Zn4SnS3Se2 (Imm2) / r²SCAN+SOC (remark: doubtful: it includes the strain energy of another functional's geometry) / energy of formation -0.7 eV per atom